| Crystal | Theory | Remark | Hopping barrier on the upper terrace [eV] | Hopping barrier along the step's foot [eV] | Barrier for descending the step by a hop, from its upper edge [eV] | Ehrlich-Schwoebel barrier by a hop (descent saddle less terrace saddle) [eV] | Barrier for descending the step by exchange, from its upper edge [eV] | Ehrlich-Schwoebel barrier by exchange (descent saddle less terrace saddle) [eV] |
|---|---|---|---|---|---|---|---|---|
| single Ir adatom at a close-packed step on vicinal Ag(100) | DFT (PBEsol) | the same calculation in r2SCAN+rVV10 missed its lab check on barriers; the adatom is metastable, as it's lower once it enters or rearranges the surface | 1.308 | 0.725 | 1.768 | 0.487 | 0.335 | -0.947 |
| single Cu adatom at a square-microfacet (A-type) step on the Re(0001) surface | DFT (PBEsol) | the same calculation in r2SCAN+rVV10 missed its lab check on barriers | 0.185 | 0.653 | 0.390 | 0.276 | 0.853 | 0.739 |
| single Ru adatom at an A step (with a square microfacet), with W in every third site of its edge, of Ru(0001) | DFT (PBEsol) | the same calculation in r2SCAN+rVV10 missed its lab check on barriers; the added element's arrangement is assumed | 0.720 | 1.365 | 1.047 | 0.138 | 0.675 | -0.234 |
| individual Ag adatom at the Ti(0001) B-step with triangular microfacets | RPBE | the same calculation in r2SCAN+rVV10 missed its lab check on barriers | 0.050 | 0.160 | 0.558 | 0.500 | 0.503 | 0.444 |